DFT results

## monoclinic hafnium(IV) oxide, Lu substituting for Hf complexed with a vacant O site, on the O site with 3 Hf neighbours at a mean 2.08 Å, net spin 1 μB at charge 0 and 0 μB at charge -1
DFT (r2SCAN) results
remark: the host also self-traps holes; such energies were too low in their lab check
classical (Franck-Condon) emission energy for radiative hole capture at charge -1: 2.87 eV